formula & symmetry & functional & remark & formation energy [eV per atom] \\
\hline
ordered ZnS$_{0.4}$Se$_{0.6}$ & No. 44 & DFT-PBEsol & - & -0.73 \\
In3GaS2Se4 & P1 & hybrid DFT (HSE06) & - & -0.66 \\
ScAuO2 & P63/mmc & DFT (LDA) & - & -2.52 \\
In3GaS4 & R3m & HSE06+D3(BJ) & - & -0.72 \\
AgCd$_{2}$GaSe$_{4}$ & No. 121 & LAK & doubtful: it includes the strain energy of another functional's geometry & -0.70 \\
ordered Cd$_{0.75}$Mg$_{0.25}$S$_{0.75}$Se$_{0.25}$ & No. 160 & DFT (LDA) & - & -0.83 \\
barium zirconium trisulfide & No. 65 & DFT-PBEsol & - & -1.86 \\
KMgBO$_{3}$ & No. 15 & SevenNet-0 (machine-learned potential) & - & -2.42 \\
ScRhCu2 & I4/mmm & DFT (r2SCAN) & - & -0.48 \\
ordered Sn$_{0.75}$Ge$_{0.25}$S$_{2}$ & No. 5 & DFT (r2SCAN) & - & -0.43 \\
NbPdSi & No. 189 & DFT (r2SCAN) & - & -0.65 \\
Ba$_{2}$SnF$_{6}$ & No. 71 & optB88-vdW & doubtful: it includes the strain energy of another functional's geometry & -3.55 \\
W$_{2}$CuPt & No. 47 & hybrid DFT (HSE06) & - & 0.12 \\
HfSn$_{2}$S$_{2}$Se$_{4}$ & No. 156 & SCAN+rVV10 & doubtful: it includes the strain energy of another functional's geometry & -0.80 \\
LaTaN$_{2}$Se & No. 99 & PET-OMat-S (machine-learned potential) & - & -1.43 \\
GaTaO4 & Cmmm & rSCAN & - & -2.70 \\